First-principles data

PBE0-D3(BJ)/SMD//B3LYP-D4 gives the aqueous cleavage of the V-O bond of VO(OH)2-OVO(OH)2 (a cluster model of V2O5) by HF (3 further explicit waters, etchant at 1 mol/L, a path on which the metal first binds the new group) (remark: this method missed its lab check; the metal has fewer neighbors than in many solids, so may react far more easily than its film; the metal may hold too few waters; ωB97M-V's barriers on metals are below measured ones; forms with a further bridge, which can be much lower, were left out) a log10 of the reaction rate per bond in 1/s from the Eyring equation at 25 °C with 1 M etchant of 2.7.
PBE0-D3(BJ)/SMD//B3LYP-D4 predicts that the aqueous cleavage of the Si-O bond of Si(CH3)2-O in the ring Si(CH3)2O(SiH2O)3 (a cluster model of a low-k organosilicate) by OH⁻ (3 added explicit waters, c(etchant) = 1 mol/L, along the associative path) (remark: this method missed its lab check; the change with temperature is unreliable) has a log10 of the reaction rate per bond in 1/s from the Eyring equation at 80 °C with 1 M etchant of 0.3.
DLPNO-CCSD(T)/CBS//B3LYP-D4 plus ωB97M-V/SMD solvation predicts that the wet-etch reaction in which HF in water breaks the Si-Si bond of silicon modeled as a SiF3-SiH2OH cluster (3 added explicit waters, c(etchant) = 1 mol/L, along the associative path) (remark: this method missed its lab check; the change with temperature is unreliable) has a log10 of the reaction rate per bond in 1/s from the Eyring equation at 80 °C with 1 M etchant of -3.0.
ωB97M-V/C-PCM//B3LYP-D4 predicts that HF2⁻-induced Si-H bond rupture in the SiH2(GeH3)-H cluster of SiGe, with NH4⁺, in water (associative reaction path, 1 M etchant as a preformed complex, 3 added explicit waters) (remark: this method missed its lab check; the change with temperature is unreliable) has a log10 of the pseudo-first-order Eyring rate constant per bond in s⁻¹ at 80 °C and 1 mol/L preassociated etchant of -0.3.
r2SCAN-D4/SMD//B3LYP-D4 gives aq. ClO⁻ oxidation of SiH(GeH3)2-GeH3 (Si-Ge bond, cluster model for SiGe) (3 additional explicit water molecules, 1 M etchant, stepwise oxidation) (remark: this method missed its lab check; the change with temperature is unreliable; only the oxidant's O transfer was searched, and its Cl transfer may be much faster; ωB97M-V's barriers for Ge and SiGe are far above those from measured etch rates) a log10 of the reaction rate per bond in 1/s from the Eyring equation at 80 °C with 1 M etchant of 4.6.
r2SCAN-D4/SMD//B3LYP-D4 gives the Si–N bond-breaking reaction of Si(NHSiH3)(NH2)2-NH2 (a cluster representing silicon nitride) with HF and H3PO4 in water (associative reaction path, 1 M etchant as a preformed complex, 3 added explicit waters) (remark: this method missed its lab check; the change with temperature is unreliable; ωB97M-V's Si-N barriers are far below those from measured etch rates) a log10 of the pseudo-first-order Eyring rate constant per bond in s⁻¹ at 80 °C and 1 mol/L preassociated etchant of 1.4 and a log10 of the pseudo-first-order Eyring rate constant per bond in s⁻¹ at 160 °C and 1 mol/L preassociated etchant of 3.7.
PBE0-D3(BJ)/SMD//B3LYP-D4 predicts that HF-mediated Si–Ge bond scission in the SiGe model cluster SiH(GeH3)F-GeH3 in water (3 added explicit waters, c(etchant) = 1 mol/L, along the associative path) (remark: this method missed its lab check; the change with temperature is unreliable; ωB97M-V's barriers for Ge and SiGe are far above those from measured etch rates) has a log10 of the reaction rate per bond in 1/s from the Eyring equation at 80 °C with 1 M etchant of 0.2.
LC-ωPBE-D3(BJ)/SMD//B3LYP-D4 predicts that Si-O bond breaking in the Al silicate model anion SiF3-OAl(OH)3⁻ by OH⁻ in aqueous solution (3 added explicit waters, c(etchant) = 1 mol/L, along the associative path) (remark: this method missed its lab check; the change with temperature is unreliable; continuum solvation is poor at so high a charge; the metal has fewer neighbors than in many solids, so may react far more easily than its film; the metal may hold too few waters; forms with a further bridge, which can be much lower, were left out) has a log10 of the reaction rate per bond in 1/s from the Eyring equation at 80 °C with 1 M etchant of 2.3.
PBE0-D3(BJ)/SMD//B3LYP-D4 predicts that the attack of H3PO4 on SiF3-OAl(OH)2(H2O) (a cluster representing aluminum silicate) that breaks the Si–O bond in water (3 added explicit waters, c(etchant) = 1 mol/L, along the associative path) (remark: this method missed its lab check; the change with temperature is unreliable; the metal has fewer neighbors than in many solids, so may react far more easily than its film; the metal may hold too few waters; forms with a further bridge, which can be much lower, were left out) has a log10 of the reaction rate per bond in 1/s from the Eyring equation at 80 °C with 1 M etchant of 6.5 and a log10 of the reaction rate per bond in 1/s from the Eyring equation at 160 °C with 1 M etchant of 6.4.
ωB97M-V/C-PCM//B3LYP-D4 predicts that the aqueous-phase reaction of HF2⁻ and NH4⁺ with the silicon cluster model SiF3-SiH3 that breaks the Si–Si bond (associative reaction path, 1 M etchant as a preformed complex, 3 added explicit waters) (remark: this method missed its lab check; the change with temperature is unreliable) has a log10 of the pseudo-first-order Eyring rate constant per bond in s⁻¹ at 80 °C and 1 mol/L preassociated etchant of 2.0.
LC-ωPBE-D3(BJ)/SMD//B3LYP-D4 predicts that the aqueous cleavage of the Si-O bond of Si(OH)3-OB(OH)3⁻ (a cluster model of borosilicate glass) by HO2⁻ (keeping its O-O bond) (3 added explicit waters, c(etchant) = 1 mol/L, along the associative path) (remark: this method missed its lab check; the change with temperature is unreliable; continuum solvation is poor at so high a charge) has a log10 of the reaction rate per bond in 1/s from the Eyring equation at 80 °C with 1 M etchant of 1.2.
r2SCAN-D4/SMD//B3LYP-D4 predicts that the aqueous cleavage of the Si-N bond of Si(OSiH3)3-NHSiH3 (a cluster model of silicon oxynitride) by H3PO4 with H3O⁺ (3 further explicit waters, etchant at 1 mol/L, its parts already together, associative path) (remark: this method missed its lab check; the change with temperature is unreliable; ωB97M-V's Si-N barriers are far below those from measured etch rates) has a log10 of the pseudo-first-order Eyring rate constant per bond in s⁻¹ at 80 °C and 1 mol/L preassociated etchant of 4.2 and a log10 of the pseudo-first-order Eyring rate constant per bond in s⁻¹ at 160 °C and 1 mol/L preassociated etchant of 3.8.